According to r2SCAN+rVV10, TaPd (P4/nmm) (+3% biaxial strain in the (001) plane, other dimensions held) has a density of states within about 0.2 eV of the Fermi energy of 0.516 states/eV per atom, a Fermi-surface average of v$_{F}$ of 4.654 10⁵ m/s, a strain energy E$_{s}$ of 43.23 meV per atom and an average in-plane stress (tensile positive) of 13.26 GPa. At the GGA-PBEsol level, ZrIrCuZn (I$\bar{4}$m2, no. 119) shows a density of states within about 0.2 eV of the Fermi energy of 0.499 states/eV per atom, a Fermi-surface average of v$_{F}$ of 3.237 10⁵ m/s, a Voigt–Reuss–Hill shear modulus of 38.16 GPa, a Young's modulus (Voigt–Reuss–Hill average) of 106.7 GPa, a C11 of 182.5 GPa and a C12 of 163.6 GPa. At the r2SCAN+rVV10 level, Ni$_{4}$LiSb (C2/m, no. 12) shows a density of states within about 0.2 eV of the Fermi energy of 0.750 states/eV per atom. At the WC level, MoGeO$_{2}$ (R$\bar{3}$m, no. 166) (uniaxial strain ∥ [11$\bar{2}$0]: -3%) shows a density of states within about 0.2 eV of the Fermi energy of 0.341 states/eV per atom and a Fermi-surface average of v$_{F}$ of 6.039 10⁵ m/s.